Simulation summary

1. reaction 5 TiCpCl3(g) + 3 SiCl4(g) + 16 H2(g) → Ti5Si3(s) + 5 CpH(g) + 27 HCl(g): RPBE//rev-vdW-DF2 (remark: this method missed its lab check, putting depositions too far uphill) reaction energy (electronic) 24.23 eV, Gibbs free energy change at 200 °C for gaseous reactants and products each at 1 bar 18.13 eV, Gibbs free energy change at 300 °C for gaseous reactants and products each at 1 bar 16.82 eV, Gibbs free energy change at 400 °C for gaseous reactants and products each at 1 bar 15.55 eV